Simulation summary

We ran r²SCAN+U on monoclinic Na₃Fe₂(PO₄)₃ in C2/c and found that its largest site-resolved magnetic moment is 4.00 Bohr magnetons, its J_s is 0.00 T and its energy of the lowest non-ferromagnetic order relative to the ferromagnetic state is -21 meV per magnetic atom.